Simulation summary

B3LYP-D4/C-PCM with 12 explicit outer waters predicts that [Cr(NH3)3(H2O)3]3+ in water (oct., spin mult. 4) has a ⟨r(Cr–NH₃)⟩ of 2.073 Å, an average chromium–water bond length of 2.013 Å, a number of H-bonds donated by the solute to the outer waters of 9 and a no. of H-bonds accepted from outer H₂O of 2.